Calculated properties

| formula | symmetry | functional | elastic constant C11 [GPa] | elastic constant C12 [GPa] | elastic constant C13 [GPa] | elastic constant C33 [GPa] | elastic constant C44 [GPa] | elastic constant C66 [GPa] |
|---|---|---|---|---|---|---|---|---|
| PtCu12Au3 intermetallic | P4/mmm, #123 | r²SCAN | 216 | 143 | 147 | 213 | 87.7 | 80.8 |